Calculations on the dissociation of adsorbed AlHCl into adsorbed AlCl and H on Ru(0001) with RPBE//rev-vdW-DF2 (remark: this method puts whole depositions too far uphill) yield a ΔE_rxn (species adsorbed separately) of -0.05 eV.